Computed values

When B1 lithium chloride is calculated with DFT-PBE, the static permittivity is 15.2. Experimentally, it has a static permittivity of 11.12 (NaCl structure, 75 K). We ran DFT-PBEsol on Cu4OSe [P-43m] (remark: doubtful) and found that its static permittivity is 9.3.